Computed values

Rh interstitial in a-Al₂SiO₅, charge +2, Fermi level at mid-gap, mean over cells' lowest sites | HSE06 on r2SCAN geometries (remark: not checked against measurements; a learned potential made the glass) | solution energy (against a free Rh atom) -1.58 eV
Mn substituting for Al at the Σ7 (321)[-111] symmetric tilt grain boundary in CsCl-type NiAl, one solute atom per 0.92 nm² | RPBE (remark: not checked against measurements) | Rice-Wang change in the work of separation per solute atom (negative if embrittling) (solute at its most stable site on either fracture surface) 0.19 eV